Simulation summary

ScRb2Se3 (space group Cmcm); r2SCAN+rVV10; V/N 32.4 Å³ per atom
DyNiP (space group P63/mmc); r²SCAN; absorptive part of the interband relative permittivity at 0.5 eV 22; absorptive part of the interband relative permittivity at 0.75 eV 19; absorptive part of the interband relative permittivity at 1 eV 17; absorptive part of the interband relative permittivity at 1.25 eV 15; absorptive part of the interband relative permittivity at 1.5 eV 16; absorptive part of the interband relative permittivity at 2 eV 12